First-principles data

Calculations on aqueous-phase [Au(CH2N5)(OH)]− (linear, singlet, ligand bound by 1 ring N; ligand, in any protonation state: 5-aminotetrazolate) with B3LYP-D4/C-PCM with 12 explicit outer waters yield a mean gold–ring nitrogen bond length of 2.014 Å, an average Au–O(hydroxide) bond length of 2.027 Å, a number of hydrogen bonds donated to outer-sphere water molecules of 1 and a hydrogen-bond number NHB (donor: outer waters, acceptor: solute) of 7.